DFT results

r²SCAN gives Ba2NiTl2O6 (Aea2) a magnetic moment of 0.00 μB/atom.

PET-MAD-S 1.6 (machine-learned potential) gives ferroelectric LiTaO3 (R3c) (+2% uniaxial strain along [11-20], other dimensions held) a strain-induced change in total energy of 2.909 meV per atom and a σ (uniaxial, tension positive) of 4.378 GPa.

r2SCAN+D3(BJ) gives NbReS2Se2 (P-6m2, no. 187) a volume of 19.9 Å3/atom.

HSE06@PBE predicts that GaSbO4 (P3_121, no. 152) has a calculated smallest direct gap of 3.916 eV.